Simulation summary

Zr8Ru3Zn in P4/mmm was studied in r2SCAN, where its H2 mass uptake (step 1) equals 0.37 %.